First-principles data

Within DFT (r2SCAN), lattice diffusion of H in fcc Al (remark: this method missed its lab check) is found to have a migration barrier of the interstitial H of 0.21 eV.